PBE gives ZrHfN2 (P-6m2) (remark: doubtful: it includes the strain energy of another functional's geometry) a formation energy per atom of -1.71 eV/atom. PBE+D3 gives AlGaN2 (Cm) (remark: doubtful: it includes the strain energy of another functional's geometry) a formation energy per atom of -1.04 eV/atom. PBE predicts that VAgK2S4 (Fddd) has a formation energy per atom of -0.96 eV/atom. LDA predicts that Sn2Hf2Se3S5 (Cm) (remark: doubtful: it includes the strain energy of another functional's geometry) has a formation energy per atom of -0.95 eV/atom. PBE predicts that CoAuSi2 (Pmn21) has a formation energy per atom of -0.11 eV/atom. PET-OMAD-S (machine-learned potential) predicts that CuAg3Cl4 (P-43m) has a formation energy per atom of -0.40 eV/atom. PBE gives TaSiC2 (P63mc) (remark: doubtful: it includes the strain energy of another functional's geometry) a formation energy per atom of 0.07 eV/atom. Experimentally, MgSiO3 (R-3) has a formation enthalpy of -1486.6 kJ/mol (ilmenite, 298 K). r2SCAN gives ilmenite-type MgSiO3 a formation energy per atom of -3.01 eV/atom. r2SCAN+D3(BJ) predicts that a 2D sheet of In2TeSe (C2/m) (1 layer) has a formation energy per atom of -0.40 eV/atom. PET-OMat-S (machine-learned potential) gives Bi2In2Ni3 (C2/m) a formation energy per atom of -0.03 eV/atom. As measured, Ga2O3 (C2/m) has a formation enthalpy of -1080 kJ/mol, or -2.24 eV/atom (298 K). PBE predicts that alpha-Ga2O3 (R-3c) (remark: doubtful: it includes the strain energy of another functional's geometry) has a formation energy per atom of -1.77 eV/atom. AM05 gives FeSc3Y3SbP (Pm) (remark: doubtful: it includes the strain energy of another functional's geometry) a formation energy per atom of -0.65 eV/atom. PBE gives NiPt3GeSi3 (Pm) a formation energy per atom of -0.57 eV/atom. Experiment gives InAs (F-43m) a formation enthalpy of -58.6 kJ/mol (298 K). PBEsol predicts that InAs (Pa-3) (remark: doubtful: it includes the strain energy of another functional's geometry) has a formation energy per atom of -0.11 eV/atom. PET-MAD-S 1.6 (machine-learned potential) gives Ge2BiSbTe5 (Cm) a formation energy per atom of -0.08 eV/atom. PBEsol predicts that A15 AuNb3 has a formation energy per atom of -0.11 eV/atom.